Computed values

Crystal  Symmetry  Functional  K0 [GPa]
PbAl2S3  P-31m  r2SCAN meta-GGA  49